First-principles data

Crystal, Space group, Case, Method, Remark, Result
clean silver (111) surface, -, "ordered monolayer of the carboxylic acid C5H10O2 (R-COOH → RCOO* + ½ H2, R = butyl), 1-molecule cell, 4.63 molecules/nm²", rev-vdW-DF2, not checked against measurements, "average reaction energy per adsorbate (uncoated surface and gas as reference, negative = favourable) -0.47 eV; reaction energy per unit area relative to the uncoated surface and gas-phase molecules (negative = favorable) -2.2 eV/nm²; work function Φ of the uncoated substrate 4.77 eV"
the gas-phase dissociative ionization e⁻ + SnMe3(NHMe) → SnMe3 + NHMe⁺ (rearranged) + 2 e⁻, -, -, ωB97M-V//ωB97X-D3(BJ), not checked against measurements, thermodynamic threshold energy at 0 K 8.91 eV
solid InBr3, -, "layered structure, space group C2/m, 2 formula units per primitive cell", rev-vdW-DF2, "this method missed its lab check on differences between like compounds; melting and decomposition are ignored; the volume may be wrong, to judge by measurements; this functional's sublimation energies depend on the pseudopotentials", log10 of the vapor pressure in Pa at 25 °C -8.3; log10 of the vapor pressure in Pa at 200 °C 0.4; log10 of the vapor pressure in Pa at 250 °C 1.8; log10 of the vapor pressure in Pa at 300 °C 3.1; subl. temp. (VP = 1 mmHg) 534 K
clean (001) surface of monoclinic HfO2, -, "ordered monolayer of the thiol C4H10S (R-SH → RS* + H*, R = butyl, H* on a surface anion)", optB88-vdW on rev-vdW-DF2 geometries, "not checked against measurements; a small difference, which magnifies errors", grafting energy per additional molecule between grafting densities of 2.53 and 3.79 nm⁻² (negative = favourable) -1.8 eV
gas-phase dissociative ionization e⁻ + MoMe5 → MoMe4 + CH3⁺ + 2 e⁻, -, -, PBE0-D3(BJ)//ωB97X-D3(BJ), not checked against measurements, thermodynamic threshold energy at 0 K 11.18 eV
gaseous Rh(acac)2, -, name: bis(acetylacetonato)rhodium, r2SCAN-D4//ωB97X-D3(BJ), not checked against measurements; a ground state's spin is unsure, adiabatic ionization potential 7.10 eV
"β-Ga2O3(010), bare", -, "reaction SiMe3(NMe2) → SiMe3* + NMe2* (dissociative adsorption), surface supercell of 1.37 nm²", r2SCAN+rVV10, -, "ZPE correction to the activation barrier, relative to the adsorbed state -0.02 eV; zero-point energy correction to the transition-state energy relative to the separated reactants -0.02 eV; zero-point energy correction to the adsorption energy before reaction 0.01 eV; ZPE contribution to the overall reaction energy, from the separated reactants to the product 0.00 eV"
a shorted capacitor of tetragonal (P4mm) PbTiO3 (001) between SrO-ended SrRuO3(001) electrodes, -, "17 cation planes thick, ending in TiO2, cubic perovskite SrRuO3 strained to fit the film, abrupt single-domain model, with Sn in place of all the outermost cations at its top interface, polarized toward the top interface, at the interface that the polarization points away from", r2SCAN+rVV10, not checked against measurements, "2D density of Ti(film)···O(electrode) close contacts 6.6 per nm²; minimum d(Ti–O) across the interface (film Ti, electrode O) 2.07 angstrom; average Ti–O contact length (Ti in the film, O in the electrode) 2.07 angstrom; 2D density of O(film)···Sr(electrode) close contacts 26.6 per nm²; minimum d(O–Sr) across the interface (film O, electrode Sr) 2.64 angstrom; average O–Sr contact length (O in the film, Sr in the electrode) 2.64 angstrom"
dipolar dissociation (DD) channel e⁻ + NiO2 → O⁻ + [NiO]⁺ + e⁻ (gas phase), -, -, ωB97M-V//ωB97X-D3(BJ), not checked against measurements; a ground state's spin is unsure, thermodynamic threshold energy at 0 K 10.61 eV
reaction Ni(Me-amd)2* → Ni(CH3NC(CH3)NCH2)(Me-amd)* + H* on Ni/Si-terminated NiSi(111), -, "Me-amd: N,N'-dimethylacetamidinate", optB88-vdW//rev-vdW-DF2, this method puts whole depositions too far uphill, ΔE of reaction with adsorbates at infinite separation -1.00 eV
the reaction Al(CH3)Br2* → AlBr2* + CH3* on Al-terminated γ-TiAl(110), -, -, harmonic transition-state theory on optB88-vdW//rev-vdW-DF2, the same calculation in rev-vdW-DF2 missed its lab check on barriers, "log10 of the rate constant of the forward reaction in s⁻¹ at 200 °C 8.7; log10 of the rate constant of the forward reaction in s⁻¹ at 300 °C 9.3; log10 of the rate constant of the forward reaction in s⁻¹ at 400 °C 9.8; log10 of the reverse rate constant in s⁻¹ at 300 °C, per site at unit coverages 10.9; log10 of the reactive uptake coefficient per gas-surface collision at T = 300 °C 0.0"
Mo-for-Ta substitution in amorphous TaB2, -, site average, r2SCAN meta-GGA, not checked against measurements; a learned potential made the glass, E_f of the substitutional defect relative to bulk Mo and bulk Ta 0.76 eV
AlN, -, "Al-on-N antisite defect, charge state +1, total spin 3/2, approximate point group C3v", HSE06 hybrid DFT, -, spin population summed over all Al atoms 2.17 electrons; spin population summed over all N atoms 0.83 electrons
Hacac adsorbed on Sc/Si-terminated ScSi(010) (axes c < a < b), -, Hacac: acetylacetone (enol), RPBE//rev-vdW-DF2, the same calculation in rev-vdW-DF2 missed its lab check; the program warned about an electronic state, "adsorption energy, with more negative values meaning stronger binding -1.31 eV; formation energy (gas-phase references: CH4, H2O, H2) 4.80 eV"
gas-phase reaction TiMe4 + H2O → TiMe3(OH) + CH4, -, -, ωB97M-V//PBE0-D3(BJ), not checked against measurements, "heat of reaction at 298 K (ΔH, negative if exothermic) -178.0 kJ/mol; Gibbs energy change on reaction at 298 K and 1 bar -182 kJ/mol; Gibbs energy change on reaction at 500 K and 1 bar -185 kJ/mol; Gibbs energy change on reaction at 700 K and 1 bar -187 kJ/mol"
"ZrO2(-111) (monoclinic, fluorinated surface, 18.0 F/nm²)", -, "reaction Zr* + F* + HI(g) → ZrI* + HF(g) at a top Zr atom (originally bonded to already come out onto the surface, 6.4 Å from its site, and has 6 F), rebuilt surface geometry, in-plane cell area 1.33 nm²", ωB97M-V//r2SCAN+rVV10, "not checked against measurements; the surface has many rebuilt forms, and lower ones may exist; the surface is metastable, as it has a lower form", ligand uptake energy (negative = exothermic) 0.36 eV
gas-phase dissociation ZnCl(OEt)⁺ → Zn(OEt)⁺ + Cl, -, -, ωB97M-V//ωB97X-D3(BJ), not checked against measurements, dissociation energy at 0 K 3.18 eV
clean Cu(111) compared with amorphous SiO2 with an OH density of 4.1 nm⁻², -, "initial uptake of MoCl5 after the inhibitor butylphosphonic acid (100 Pa; a full layer wherever it stays), under 10 Pa of precursor", transition-state theory on rev-vdW-DF2//r2SCAN+rVV10 (no better than guessing on published processes), "this method missed its lab check on sticking probabilities; first steps on ideal surfaces, not a film's selectivity; one patch of a glass that a learned potential made; the slab has a lower form; this approach missed its lab check on selectivity; uptake on Cu(111) is rough; uptake on SiO2 is rough", base-10 logarithm of the uptake rate on Cu(111) relative to SiO2 at 550 °C 4.3
elementary step WOF4* + * → WF4* + O* on tetragonal WSi2(112) with Si termination, -, -, RPBE//rev-vdW-DF2, "a lower path, on which other bonds change too, may exist; only an estimate, as no saddle converged", energy barrier for the surface reaction from the adsorbed initial state 1.94 eV; saddle-point energy with respect to the gaseous reactant 1.93 eV
"substrate-free HfO2 film with a thickness of 6 cation layers, cut parallel to the (001) plane of the polar Pca21 crystal", -, "polarization along c, 1×2 surface cell, positive and negative polar surfaces bearing 2 OH⁻ and 2 H⁺ respectively, Sc-doped (2 on Hf sites, with 1 O vacancy, per 52 Å² cell), dopants in the surface cation layer on the negative side", one-shot HSE06 on r2SCAN+rVV10 orbitals and geometries, not checked against measurements, solution energy (taking up bixbyite Sc2O3 and giving off monoclinic HfO2) -0.255 eV per Sc
amorphous Al2O3 bearing 7.2 OH groups per square nanometer, -, "C atom (bonded to H and 2 N) of intact adsorbed imidazole, areal coverage of 0.90 per square nanometer", PBEsol ΔSCF on r2SCAN+rVV10 geometries, "not checked against measurements; one small patch, and a learned potential made the glass; the surface is metastable, as it has a lower form", core-level C 1s binding-energy shift (relative to C bonded to H and 2 N in gaseous imidazole) 0.46 eV
aqueous complexation reaction [Pt(NH3)2(H2O)2]2+ + NH3 = [Pt(NH3)3(H2O)]2+ + H2O, -, -, PBE0-D3(BJ)/SMD//B3LYP-D4 with 12 explicit outer waters, the same calculation in ωB97M-V/SMD missed its lab check; the method's mean absolute error on like measurements is 2.2 log units, common logarithm of the equilibrium binding constant at 25 °C 9.6
amorphous phase of InGaZnO4 (3 K/ps quench), -, "In atom (bonded to 5 O; 3.94 Å from the defect) at interstitial H (charge +1; as a hydroxyl; nearest metals Zn at 2.4 Å, Zn at 2.4 Å, In at 2.5 Å, Ga at 2.6 Å and Ga at 2.9 Å)", r2SCAN meta-GGA, "such values missed their lab check, which had only other elements; a learned potential made the glass; includes a lasting rearrangement of the glass", ¹¹⁵In quadrupole coupling C_Q (eQV_zz/h) -147 MHz; ηQ 0.54
amorphous SiO2 with 4.1 OH per nm², -, "C atom (in a molecule with no bond to the surface; bonded to H, N and C; one of 2 alike) of intact adsorbed pyrrole, coverage 0.69 per nm²", PBEsol ΔSCF on r2SCAN+rVV10 geometries, "not checked against measurements; one small patch, and a learned potential made the glass; the surface is metastable, as it has a lower form", "core-level C 1s binding-energy shift (relative to C bonded to H, N and C in gaseous pyrrole) 0.03 eV"
bare Ru(0001), -, "C atom (bonded to 2 C, and to 3 Ru of the surface; one of 2 alike) of intact adsorbed 3-hexyne, coverage 0.99 per nm²", RPBE ΔSCF on r2SCAN+rVV10 geometries, "its lab check passed, but had no case like this", carbon 1s electron binding energy below the Fermi level after calibration against a single experimental peak 284.06 eV
rock-salt TaC, Fm-3m, -, RPBE + Boltzmann transport, the same calculation in r2SCAN missed its lab check; the phonons aren't converged; the mean free path is too short for Boltzmann transport to be reliable, "electron mean free path at 295 K, ρλ/ρph 3.87 nm; λe (current-weighted, T = 295 K) 3.99 nm"
bare Ir(111), -, "O atom (bonded to H and C, and to Ir of the surface) of intact adsorbed EtOH, coverage 0.98 per nm²", r2SCAN+rVV10, -, d_O-H 0.97 angstrom; d_O-C 1.46 angstrom; O(adsorbate)-Ir(surface) bond distance 2.24 angstrom; height above the topmost non-hydrogen atom of the adsorbate-free surface 2.3 angstrom
Ta, Im-3m, "in shear on (112) along [-1-11], other stresses relaxed", RPBE, past the first instability in r2SCAN, τ_true at shear strain γ = 17.5% 5.94 GPa; τ_true at shear strain γ = 19.1% 5.98 GPa; τ_true at shear strain γ = 21% 5.93 GPa; τ_true at shear strain γ = 24.5% 5.30 GPa
SiH3I* → SiH3* + I* on TiSi(210), -, -, non-spin-polarized r2SCAN+rVV10//rev-vdW-DF2 in VASP, the same calculation in rev-vdW-DF2 missed its lab check; these minima needn't be the lowest, "activation barrier of the forward step, referenced to the local minimum just before the saddle point 0.009 eV; reverse activation barrier from the local minimum immediately after the transition state 0.099 eV"
C at the Σ7 (321)[-111] symmetric tilt grain boundary in bcc W, -, one solute atom per 0.94 nm², RPBE, the same calculation in r2SCAN missed its lab check, "E_seg,min (from a bulk W interstitial site, negative if bound) -2.02 eV"
AlH(CH3)* → AlH* + CH3* on Al-terminated RuAl(100), -, -, RPBE//rev-vdW-DF2, -, energy barrier for the surface reaction from the adsorbed initial state 0.57 eV
fluorosilicate glass (SiOF) with 7% F (modelled as Si36F8O68), -, "reaction Si-F + HBr → Si-Br + HF of one molecule with one Si-F bond, at one 1.58 Å bond picked as typical, with the attacked Si bonded to F at 1.58, O at 1.60, O at 1.60 and O at 1.63 Å, and the leaving F to 1 Si", r2SCAN on r2SCAN+rVV10 geometries, not checked against measurements; the glass is a bond-switching model, pre-reactive complex energy relative to the separated reactants (free molecule and empty glass) 0.17 eV